When Zr2SSe3 [P3m1] (on the lattice of Mo2SSe3) is calculated with PBE+D3(BJ), the average DOS within approximately ±0.2 eV of the Fermi level is 0.645 states/eV per atom.
We ran SCAN on YReRu2Si2 [Cmmm] and found that its average DOS within approximately ±0.2 eV of the Fermi level is 0.756 states/eV per atom.
We ran RPBE on LaFeAl2O6 [Fm-3m] (remark: not the ground state; doubtful) and found that its average DOS within approximately ±0.2 eV of the Fermi level is 0.213 states/eV per atom and its spin polarization P close to the Fermi level is -75.85 %.
When Co3NiAl4 [R3] is calculated with DFT-PBEsol, the average DOS within approximately ±0.2 eV of the Fermi level is 0.776 states/eV per atom.